Task: estimate the r²SCAN result for the Rh/InP(110) contact.
Answer: energy per unit interface area -1.24 J/m²

Q: What does r²SCAN give for the Y₃Si₅/ZnSe(110) contact?
A: The energy per unit interface area is -0.505 J/m².

Task: estimate the r²SCAN result for the Gd/SiGe(100) contact.
Answer: energy per unit interface area -2.63 J/m²

Task: estimate the r²SCAN result for the Au/In₂AsP(001) contact.
Answer: energy per unit interface area 0.384 J/m²

Task: estimate the r²SCAN result for the Pb/Ga₂AsSb(001) contact.
Answer: energy per unit interface area 0.507 J/m²

Task: estimate the r²SCAN result for the K/CdS(0001̄) contact.
Answer: energy per unit interface area -1.93 J/m²

Task: estimate the r²SCAN result for the Hf₅Si₃/Si(100) contact.
Answer: energy per unit interface area 0.959 J/m²

Task: estimate the r²SCAN result for the NbSi₂/CdS(101̄0) contact.
Answer: energy per unit interface area 1.51 J/m²

Task: estimate the r²SCAN result for the MoSi₂/ZnSe(001) contact.
Answer: energy per unit interface area 2.07 J/m²

Task: estimate the r²SCAN result for the Yb/InGaP₂(001) contact.
Answer: energy per unit interface area -2.58 J/m²

Q: What does r²SCAN give for the Rh/CdTe(001) contact?
A: The energy per unit interface area is 0.751 J/m².

Q: What does r²SCAN give for the Cu/AlGaSb₂(110) contact?
A: The energy per unit interface area is 0.836 J/m².

Q: What does r²SCAN give for K on InGaAs2(110)?
A: The energy per unit interface area is -0.454 J/m².

Task: estimate the r²SCAN result for the YAs/InGaP₂(110) contact.
Answer: energy per unit interface area 0.310 J/m²

Q: What does r²SCAN give for the Os/AlSb(110) contact?
A: The energy per unit interface area is 1.38 J/m².

Q: What does r²SCAN give for the TiN/AlP(001) contact?
A: The energy per unit interface area is 1.96 J/m².

Task: estimate the r²SCAN result for LaSi on Ga2AsP(110).
Answer: energy per unit interface area -0.462 J/m²

Q: What does r²SCAN give for the HfSi₂/Si(100) contact, with interfacial As?
A: The energy per unit interface area is 1.00 J/m².

Q: What does r²SCAN give for the Ti₅Si₃/AlGaAs₂(001) contact?
A: The energy per unit interface area is 0.820 J/m².

Task: estimate the r²SCAN result for the Ni₂Si/ZnTe(001) contact.
Answer: energy per unit interface area 1.62 J/m²

Task: estimate the r²SCAN result for TiGe2 on AlP(001).
Answer: energy per unit interface area 1.13 J/m²

Task: estimate the r²SCAN result for the V₃Si/Si(111) contact, with interfacial Ge.
Answer: energy per unit interface area 0.815 J/m²

Q: What does r²SCAN give for the CoSi₂/InGaAs₂(001) contact?
A: The energy per unit interface area is 1.83 J/m².

Q: What does r²SCAN give for the Mo₃Si/InGaP₂(001) contact?
A: The energy per unit interface area is 0.785 J/m².